1. V₃Ti₅C₂N₂ in Cm: r2SCAN+D3(BJ) average DOS within approximately ±0.4 eV of the Fermi level 0.533 states/eV per atom
2. RhBa₆Sb₂ in P31m, neutral interstitial Sb, supercell size: 27 atoms: r2SCAN average DOS within approximately ±0.4 eV of the Fermi level 0.654 states/eV per atom
3. Pd₂Mg₄Sr in P4₂/mnm, neutral Mg vacancy, supercell size: 28 atoms: PBEsol average DOS within approximately ±0.4 eV of the Fermi level 0.433 states/eV per atom
4. GaMn₃Hf₂ in R-3m, Sc on the Hf site, 1-in-8 replacement: r2SCAN+SOC average DOS within approximately ±0.4 eV of the Fermi level 0.880 states/eV per atom
5. CsTe2O6 in Fd-3m: PBEsol+D3(BJ) average DOS within approximately ±0.4 eV of the Fermi level 0.062 states/eV per atom
6. Ga₂Ag₈Sb in C2/m: r2SCAN (remark: doubtful: the k-mesh, or the interpolation on it, may be too coarse) average DOS within approximately ±0.4 eV of the Fermi level 0.293 states/eV per atom
7. PtRh₃Ir₃ in R-3: r2SCAN average DOS within approximately ±0.4 eV of the Fermi level 1.137 states/eV per atom
8. In₄PtMg in I4/mcm: HSE06 average DOS within approximately ±0.4 eV of the Fermi level 0.332 states/eV per atom
9. AgPd₉Zr₂ in P4/mmm: r2SCAN average DOS within approximately ±0.4 eV of the Fermi level 0.540 states/eV per atom
10. WTiMo2Se7S in P1, middle pair: r2SCAN+D3(BJ) average DOS within approximately ±0.4 eV of the Fermi level 0.310 states/eV per atom
11. Sn₄AgPt₃Sr₂ in P-4m2, Ni on the Pt site (4-fold site), 1-in-12 replacement: r2SCAN average DOS within approximately ±0.4 eV of the Fermi level 0.442 states/eV per atom
12. RuFe2Al3 in P4/mmm, neutral Ru-on-Al antisite (8-fold site), 24-atom cell: TPSS average DOS within approximately ±0.4 eV of the Fermi level 0.829 states/eV per atom, spin polarisation near the Fermi level -40.96 %, net spin magnetization integrated over the cell 15.02 μ_B, maximum atom-resolved spin moment 1.812 μ_B
13. Pt₁₄FeTa in P4/mmm, neutral C in an interstitial position, supercell size: 32 atoms: PBEsol average DOS within approximately ±0.4 eV of the Fermi level 0.893 states/eV per atom, spin polarisation near the Fermi level -4.53 %, net spin magnetization integrated over the cell 8.639 μ_B, maximum atom-resolved spin moment 3.266 μ_B
14. Ga₂Cu₃Ca₂ in C2/m: PBEsol average DOS within approximately ±0.4 eV of the Fermi level 0.476 states/eV per atom
15. Co4Pt3Pd in P4/mmm, Ir substituting for Pt (site 1 of 2), 16.7% Ir: LDA (VWN) average DOS within approximately ±0.4 eV of the Fermi level 1.336 states/eV per atom, spin polarisation near the Fermi level -39.88 %, net spin magnetization integrated over the cell 16.75 μ_B, maximum atom-resolved spin moment 1.831 μ_B
16. ZnIrMg in C2/m: PBEsol average DOS within approximately ±0.4 eV of the Fermi level 0.560 states/eV per atom
17. Ag₄Ba₂SbAs₃ in C222: N12 average DOS within approximately ±0.4 eV of the Fermi level 0.311 states/eV per atom
18. SnTi₂ZrSe₈ in P2: rev-vdW-DF2 average DOS within approximately ±0.4 eV of the Fermi level 0.328 states/eV per atom, mixing energy relative to ZrSn₃Se₈ and ZrTi₃Se₈ in the P2/m structure 27.22 meV/atom
19. Ag₂Pd₉Mn in P4/mmm: r2SCAN average DOS within approximately ±0.4 eV of the Fermi level 0.777 states/eV per atom, spin polarisation near the Fermi level -12.91 %, maximum atom-resolved spin moment 4.259 μ_B
20. NiPt₂Co₄Fe₃ in P4mm, neutral Ni vacancy, supercell size: 40 atoms: PBEsol average DOS within approximately ±0.4 eV of the Fermi level 0.936 states/eV per atom, spin polarisation near the Fermi level -53.92 %, net spin magnetization integrated over the cell 66.59 μ_B, maximum atom-resolved spin moment 2.841 μ_B
21. SnCuCoSc in F-43m, neutral Sn-on-Sc antisite, supercell size: 32 atoms: r2SCAN+rVV10 (remark: doubtful: the cells may differ in a second way, such as a distortion that only some of them made, so their differences needn't come from the stated change) average DOS within approximately ±0.4 eV of the Fermi level 0.616 states/eV per atom
22. La2Zn7Ga in P-4m2: PBEsol average DOS within approximately ±0.4 eV of the Fermi level 0.586 states/eV per atom
23. quadruple perovskite Cu₃Ru₄LaO₁₂, S on the O site, 1-in-24 replacement: r2SCAN average DOS within approximately ±0.4 eV of the Fermi level 0.731 states/eV per atom
24. Sn₂RhLa₆ in P31m, neutral H in an interstitial position, supercell size: 27 atoms: optPBE-vdW average DOS within approximately ±0.4 eV of the Fermi level 1.096 states/eV per atom
25. Sc₃O in P6₃22, neutral C in an interstitial position, supercell size: 24 atoms: mBEEF average DOS within approximately ±0.4 eV of the Fermi level 1.014 states/eV per atom
26. B2 FeCo: HSE03 average DOS within approximately ±0.4 eV of the Fermi level 0.157 states/eV per atom, spin polarisation near the Fermi level 52.39 %, maximum atom-resolved spin moment 3.330 μ_B [measured: ordered moment 2.9 μB (for Fe, ordered alloy, neutron diffraction and magnetometer)]
27. Ge7SiC4 in P3m1, neutral Ge-on-C antisite (site 1 of 4), 36-atom cell: PBEsol average DOS within approximately ±0.4 eV of the Fermi level 0.244 states/eV per atom
28. Al₂Cu₃CoHf₂ in P3m1, neutral Al vacancy (next to 3 Co and 3 Cu), supercell size: 32 atoms: HSEsol average DOS within approximately ±0.4 eV of the Fermi level 0.420 states/eV per atom
29. Ta7Nb9 in Pm-3m, neutral Ta vacancy (site 3 of 3), 32-atom cell: PBEsol average DOS within approximately ±0.4 eV of the Fermi level 1.200 states/eV per atom
30. Mo₂NbHf₃N₆ in R3, W on the Hf site (site 3 of 3), 1-in-12 replacement: r2SCAN average DOS within approximately ±0.4 eV of the Fermi level 0.248 states/eV per atom
31. AlY₂ in Pnma: PBEsol average DOS within approximately ±0.4 eV of the Fermi level 0.939 states/eV per atom
32. Mo₂W₄VTa in P-4m2, neutral W vacancy (site 3 of 3), supercell size: 32 atoms: HSE06 average DOS within approximately ±0.4 eV of the Fermi level 0.467 states/eV per atom